- F at the asymmetric Σ75 52.2° GB with planes (3 -4 0)/(2 -11 10) in face-centred cubic Rh, most stable arrangement found, 3.69 solute atoms per nm²: RPBE (remark: not checked against measurements; the solute changed the boundary's structure) ΔE_seg averaged per solute atom, reference most stable site in bulk Rh (negative = bound) -2.09 eV